At the DFT-LDA level, a two-dimensional crystal of PdN2O6 (No. 14) (2 ML) shows a mean electron effective mass of 7.83 m_e.
At the rVV10 level, a two-dimensional crystal of AlSiTe (No. 166) (layer number N = 1) (remark: doubtful) shows a mean electron effective mass of 0.11 m_e.
At the vdW-DF level, a two-dimensional crystal of ZrSSe (No. 10) (layer number N = 1) shows a mean electron effective mass of 0.41 m_e.
According to DFT (r2SCAN), NbZrO4F (No. 12) (remark: doubtful) has a mean electron effective mass of 1.19 m_e.
According to TASK, Sn2RbKS3 (No. 166) has a mean electron effective mass of 0.31 m_e.
According to hybrid DFT (HSE06), Sc4SbAs3O12 (No. 160) has a mean electron effective mass of 0.86 m_e.
At the optB88-vdW level, Pb4Cd2Se5Te (P-3m1) shows a mean electron effective mass of 0.16 m_e.
At the DFT-LDA level, a two-dimensional crystal of ordered WS1.5Te0.5 (No. 12) (layer number N = 1) (remark: doubtful) shows a mean electron effective mass of 0.49 m_e.